{"compound": "oxygen vacancy near the a-Al2O3/a-SiO2 interface", "system": "0.6 Å into the amorphous Al2O3 from interface 1, total charge +1, reaction: H in the O vacancy → the vacancy + H on a nearby anion", "method": "r2SCAN", "remark": "one path at one site in one model; only H's modes are counted; not checked against measurements", "ZPE correction to the forward barrier (H) [eV]": -0.104, "ZPE correction to E_a,fwd with D in place of H [eV]": -0.073, "ZPE correction to the reverse activation energy (H) [eV]": -0.157, "zero-point energy correction to the reverse barrier for deuterium [eV]": -0.111, "reaction ZPE change, products minus reactants, with ¹H [eV]": 0.054, "ZPE(final state) − ZPE(initial state), D isotope [eV]": 0.038}
{"compound": "gaseous CoI(CO)", "system": "name: carbonyliodocobalt", "method": "CCSD(T)//ωB97X-D3(BJ)", "remark": "not checked against measurements; probably a little low, as the bonds to iodine come out too short", "vertical electron affinity [eV]": 1.74, "vertical photodetachment energy of the anion [eV]": 2.21}